{"compound": "diamond cubic Si", "space_group": "Fd-3m", "system": "Al on Si's site next to B on Si's site, charge -1, spin 1/2, about C3v symmetry, nucleus: Si with 4 Si at 2.36 to 2.37 Å, 6.11 Å from the atom with the most spin, mean of 3 alike", "method": "PBEsol on HSE06 geometries", "remark": "probably depends on the cell's size; the isotropic part lacks core polarization", "isotropic ²⁹Si hyperfine coupling a [MHz]": -2.66, "axial ²⁹Si hyperfine coupling b (A∥ = a + 2b) [MHz]": -2.34}